| Formula | Space group | System | Theory | Mean atomic volume [Å³ per atom] |
|---|---|---|---|---|
| CrV2WN4 | P-6m2 | -1.5% uniaxial strain along [0001] | SOGGA | 8.6 |
| CrFeSi2 | No. 225 | - | DFT (PBEsol) | 10.9 |
| CoIr3 | No. 221 | (001) in-plane biaxial strain of -1.2% | r²SCAN+rVV10 | 13.1 |
| MnCo2Pb | Fm-3m | - | MACE-MPA-0 (machine-learned potential) | 14.5 |